DFT results

Calculations on Cr3AgO8 (C2/m) with r2SCAN meta-GGA (remark: doubtful: it includes the strain energy of another functional's geometry) yield a heat of formation of -1.68 eV atom⁻¹. With TM, we obtain for Hf2FeSi (I-4m2) (remark: doubtful: it includes the strain energy of another functional's geometry) a heat of formation of -0.60 eV atom⁻¹. With HSE06 hybrid DFT, we obtain for PbCdSnSe3 (P3m1) a heat of formation of -0.53 eV atom⁻¹. With HSE06 hybrid DFT, we obtain for KAt (P63/mmc) a heat of formation of -1.69 eV atom⁻¹.